Simulation summary

Al2PAs (P3m1), (11-20) plane strained biaxially by +2.4%, remaining dimensions unchanged by GFN1-xTB (tight binding) -> elastic strain energy 11.79 meV per atom, average of the two in-plane principal stresses (tension taken as positive) 3.434 GPa
GaAlAs2 (P3m1), uniaxial strain ε = +1.2% along [0001] by GFN1-xTB (tight binding) -> elastic strain energy 1.112 meV per atom, uniaxial stress σ (positive in tension) 1.291 GPa
AlBN2 (P3m1), uniaxial strain ε = -0.75% along [1-100] by PET-OMat-S (machine-learned potential) -> elastic strain energy 0.513 meV per atom, uniaxial stress σ (positive in tension) -2.556 GPa
Zn2SeTe (P-4m2), -1.2% biaxial strain parallel to (001) by MACE-MPA-0 (machine-learned potential) -> elastic strain energy 1.451 meV per atom, average of the two in-plane principal stresses (tension taken as positive) -0.727 GPa